Simulation summary

Crystal & Symmetry & Case & Theory & Binding energy relative to the Fermi level [eV] \\
\hline
Au₂Nb₃ & I4/mmm & Au 4f7/2 & HSE06 & 83.54 \\